First-principles data

Compound, System, Method, Remark, Result
"silanol-terminated SiO₂(101) in the α-cristobalite structure, αOH = 4.9 OH/nm² (single silanols only)", "reaction O-Co(C5H5)* + N2H4 → O-Co(NHNH2)* + CpH (co-reactant's ligand exchange; following O-H* + CoCp2 → O-Co(C5H5)* + CpH; the grafted Co is bonded to one O and one OH of the surface), A = 1.63 nm² per surface cell", transition-state theory on r²SCAN+rVV10, this method missed its lab check on barriers; a lower path may exist; a spin crossing wasn't calculated; the products lie above the transition state; the reference surface isn't in its lowest form, "log10 of the surface reaction rate constant in s⁻¹, starting from the adsorbed state, at 100 °C -6.0; log10 of the surface reaction rate constant in s⁻¹, starting from the adsorbed state, at 200 °C -2.0; log10 of the surface reaction rate constant in s⁻¹, starting from the adsorbed state, at 300 °C 0.6; log10 of the surface reaction rate constant in s⁻¹, starting from the adsorbed state, at 400 °C 2.4"
monoclinic HfO₂, "Ba_Hf-Fᵢ complex, charge -3, on the O site with 3 Hf at 2.04 to 2.14 Å, atom: F with 3 Hf at 2.19 to 2.59 Å, 7 O at 2.32 to 2.81 Å and 1 Ba at 2.54 Å, part of the defect", r2SCAN, -, ground-state partial charge on fluorine from Bader analysis -0.81 e
F-decorated V_N near the interface between Al₂SiO₅ and GaN(0001), "depth 1.5 Å in the GaN, Ga-polar (0001) face against Al₂SiO₅, interface 1", r2SCAN, one site in one model; the defect moves or rebonds away from this site; includes a wider rearrangement of the stack; not checked against measurements, "ΔE_rxn for passivation at EF = (EC + EV)/2 of GaN (molecular F₂ reservoir, negative = exothermic) -2.54 eV; passivation energy E_pass (HF in, 1/2 H₂ out, negative = exothermic) at midgap Fermi level of GaN 0.28 eV"
O interstitial in amorphous In-Zn-O (In:Zn = 1:2), -, HSE06 (relaxed in HSE06), "a learned potential made the glass; not checked against measurements, and a related check on crystals missed", site-to-site standard deviation of the -1/-2 thermodynamic transition level 0.29 eV; SD over sites of the (0/-2) CTL above the VBM 0.20 eV; SD over sites of the (-1/-2) CTL above the VBM 0.27 eV